Simulation summary

bare GaAs(110), etch step (*As)2(*AsH)GaF → the surface without it + GaF(g) (GaF leaving; once the site has reacted with 1 HF), 1.35 nm² cell by RPBE//r²SCAN+rVV10 (remark: not checked against measurements; a spin crossing wasn't calculated; a structure isn't fully relaxed; it's only for a move to another site; the saddle may be that of another motion) → activation energy barrier 2.17 eV, activation energy of the reverse reaction starting from the adsorbed products 1.10 eV
Ge(001)-(2×1) with all other surface sites capped by H, reaction SiCl4(g) → SiCl3* + Cl* (dissociative adsorption; SiCl3 goes to the Ge atom and Cl to the Sn atom) at neighbouring atoms of two dimers in one row (bare Ge and bare Sn), 2.56 nm² simulation cell by r²SCAN+rVV10 (remark: this method missed its lab check on barriers; a lower path may exist) → barrier height referenced to the adsorbed state 0.52 eV, transition state energy with respect to the isolated reactants 0.06 eV, activation energy of the reverse reaction starting from an intermediate 1.86 eV, overall energy barrier (largest rise from any state to a later one) 0.52 eV
β-Si3N4(0001) with 6.0 NH2 and 6.0 NH per nm², etch step (*N)2(*NH)Sn(NH2) + HF(g) → (*N)2(*NH)SnF + NH3(g) (HF replacing NH2; Sn in place of the reacting Si atom), 1.50 nm² cell by HSE06-D3(BJ)//r²SCAN+rVV10 with a ωB97M-V cluster correction (remark: r2SCAN+rVV10 missed its lab check on barriers) → E<sub>act</sub> (adsorbed reactants → TS) 0.28 eV, barrier height relative to the separated reactants -0.47 eV, activation energy of the reverse reaction starting from the adsorbed products 0.34 eV
silanol-terminated SiO<sub>2</sub>(101) in the α-cristobalite structure, α<sub>OH</sub> = 4.9 OH/nm² (single silanols only), reaction O-Hf(NEtMe)3* + AcOH → O-Hf(NEtMe)2(OAc)* + HNEtMe (co-reactant's ligand exchange; following O-H* + Hf(NEtMe)4 → O-Hf(NEtMe)3* + HNEtMe; the grafted Hf is bonded to one O and one OH of the surface), 1.63 nm² simulation cell by HSE06-D3(BJ)//r²SCAN+rVV10 (remark: r2SCAN+rVV10 missed its lab check on barriers; a higher saddle may lie on the way; a lower path may exist; the saddle may be that of another motion) → barrier height referenced to the adsorbed state 0.84 eV, transition state energy with respect to the isolated reactants -0.13 eV
hydroxylated wurtzite ZnO(0001), with 5.6 bridging OH per nm², reaction O-SnMe3* + H2O → O-SnMe2(OH)* + CH4 (co-reactant's ligand exchange; following O-H* + SnMe4 → O-SnMe3* + CH4; the grafted Sn is bonded to one O of the surface), 1.08 nm² cell by RPBE//r²SCAN+rVV10 (remark: r2SCAN+rVV10 missed its lab check on barriers; a higher saddle may lie on the way; the barrier may be largely the molecule's release from another site; the polar slab has an unscreened field; the saddle covers only a later part of the step) → barrier height referenced to the adsorbed state 1.36 eV, transition state energy with respect to the isolated reactants 0.58 eV
hydroxylated rutile SnO<sub>2</sub> (110) surface with terminal and bridging OH densities of 4.7 and 4.7 nm⁻² respectively, reaction O-InCl2* + H2O → O-InCl(OH)* + HCl (co-reactant's ligand exchange; following O-H* + InCl3 → O-InCl2* + HCl; the grafted In is bonded to one O and one OH of the surface), 1.29 nm² simulation cell by HSE06-D3(BJ)//r²SCAN+rVV10 (remark: r2SCAN+rVV10 missed its lab check on barriers; sensitive to the slab's thickness) → barrier height referenced to the adsorbed state 1.14 eV, transition state energy with respect to the isolated reactants 0.23 eV, reverse reaction barrier relative to the adsorbed product state 0.03 eV
Ge(100)-p(2×2) with tilted dimers and no adsorbates, reaction Ti(OiPr)4 → Ti(OiPr)3* + OiPr* (dissociative adsorption), 1.28 nm² simulation cell by RPBE//r²SCAN+rVV10 (remark: r2SCAN+rVV10 missed its lab check on barriers; a lower path may exist; crowded by its periodic images) → barrier height referenced to the adsorbed state 0.21 eV, transition state energy with respect to the isolated reactants 0.62 eV, barrier for the reverse reaction 0.27 eV, overall energy barrier (largest rise from any state to a later one) 0.62 eV
alpha-AlF<sub>3</sub> (01-12), 5-fold coordinated site, ligand transfer F* + HBr → Br* + HF, which hands Br to a top Al atom (originally bonded to 5 F), in-plane supercell area: 1.92 nm2 by ωB97M-V//r²SCAN+rVV10 (remark: r2SCAN+rVV10 missed its lab check on barriers; no saddle was found; the ligand ends on another atom) → E(TS) − E(adsorbed state) 1.18 eV
amorphous Ta2O5 with 4.7 OH per nm², reaction O-AlMe(OiPr)* + H2O → O-Al(OH)(OiPr)* + CH4 (co-reactant's ligand exchange; following O-H* + AlMe2(OiPr) → O-AlMe(OiPr)* + CH4; the grafted Al is bonded to one O and one OH of the surface), 1.27 nm² cell by rev-vdW-DF2//r²SCAN+rVV10 (remark: r2SCAN+rVV10 missed its lab check on barriers; one patch of a glass that a learned potential made) → barrier height referenced to the adsorbed state 0.96 eV, transition state energy with respect to the isolated reactants 0.26 eV, activation energy of the reverse reaction starting from an intermediate 1.82 eV
(110) facet of CuCl, ligand transfer Cl* + Zn(CH3)2 → CH3* + ZnCl(CH3), which hands CH3 to a top Cu atom (originally bonded to 3 Cl), in-plane supercell area: 1.60 nm2 by rev-vdW-DF2//r²SCAN+rVV10 (remark: r2SCAN+rVV10 missed its lab check on barriers; a lower path may exist; the whole slab distorted, so it may not be the real surface) → E(TS) − E(adsorbed state) 0.69 eV, TS energy relative to separated reactants 0.22 eV, activation energy of the reverse reaction, measured from the adsorbed products 0.53 eV
Si(100)-(2×1), with one H on each dimer atom, etch step (*Si)2(*SiH)SiF + HF(g) + H2O(g) → (*Si)2SiF2 + *SiH2 + H2O(g) (HF breaking the Si-Si dimer bond, with H2O as the proton's relay; doped with P; P in place of a subsurface Si, two bonds from the site), 1.18 nm² cell by HSE06-D3(BJ)//r²SCAN+rVV10 (remark: r2SCAN+rVV10 missed its lab check on barriers; a higher saddle may lie on the way; a state is metallic, and so sensitive to the k-mesh; for very heavy doping, and the dopant's effect is uncertain by about 0.1 eV; its electronic state is in doubt; the saddle covers only part of the step) → E<sub>act</sub> (adsorbed reactants → TS) 1.21 eV
hydroxylated cubic bixbyite In<sub>2</sub>O<sub>3</sub>(111) with 3.4 bridging OH groups per nm², reaction O-H* + O-InCl2* → (O)2InCl* + HCl (later ligand exchange; following O-H* + InCl3 → O-InCl2* + HCl; the grafted In is bonded to one O and one OH of the surface), 1.78 nm² simulation cell by ωB97M-V//r²SCAN+rVV10 (remark: r2SCAN+rVV10 missed its lab check on barriers) → activation energy barrier (E<sub>a</sub>) 2.37 eV, activation energy of the reverse reaction starting from an intermediate 0.17 eV, energetic span of the reaction path, desorption included (largest rise from any state to a later one) 2.78 eV
hydroxylated HfO<sub>2</sub>(-111) of the monoclinic phase, with 2.3 terminal and 2.3 bridging OH groups per nm², reaction O-H* + GeCl4 → O-GeCl3* + HCl (first ligand exchange), computational cell spanning 1.31 nm^2 by HSE06-D3(BJ)//r²SCAN+rVV10 (remark: r2SCAN+rVV10 missed its lab check on barriers; other bonds change too; the saddle may be that of another motion) → activation energy (from an intermediate) 1.22 eV, E<sub>TS</sub> relative to the separated reactants -1.02 eV, backward barrier from an intermediate 0.79 eV
Al<sub>2</sub>SiO<sub>5</sub> (amorphous), reaction Al-O + HBr → Al-Br + H-O of one molecule with one Al-O bond, at the bond with the lowest TS energy found by rev-vdW-DF2 on r²SCAN+rVV10 geometries (remark: barely checked against measurements; a learned potential made the glass; probably about 0.2 eV too low, to judge by coupled cluster on molecules; the search is unsure in glasses with a metal; the molecule may have easier ways to react) → barrier to reaction from the molecule's energetically most favourable state beside the bond 0.42 eV
4H-SiC(0001) surface with each topmost Si atom terminated by one H atom, etch step (*C)Si(OH)3 + H2O(g) + H2O(g) → *CH + H2O(g) + Si(OH)4(g) (H2O breaking the last Si-C back bond, with a second H2O as the proton's relay; once the site has reacted with 2 H2O), lateral cell size: 0.98 nm² by RPBE//r²SCAN+rVV10 (remark: r2SCAN+rVV10 missed its lab check on barriers; on the hexagonally stacked one of this polytype's two terraces; other bonds change too) → E<sub>act</sub> (adsorbed reactants → TS) 1.72 eV, barrier height relative to the separated reactants 1.25 eV, overall reaction barrier, taken as the greatest climb from any state to a later one on the energy profile including desorption 2.14 eV
dimerized Si<sub>0.5</sub>Ge<sub>0.5</sub>(100)-(2×1) with all dimer atoms singly capped by hydrogen, etch step (*Ge)(*GeH)(*Si)SiH → the surface without it + SiH2(g) (SiH2 leaving, with its neighbour's H), at the Si that starts bonded to H at 1.49, Si at 2.36, Ge at 2.40 and Ge at 2.45 Å, whose 2.40 Å bond breaks, whose 2.36 Å bond breaks, whose 2.45 Å bond breaks, 1.22 nm² cell by r²SCAN+rVV10 (remark: this method missed its lab check on barriers; for the first to leave a perfect terrace; one random arrangement of the alloy; the products lie above the transition state; the saddle covers only part of the step) → activation energy barrier 1.31 eV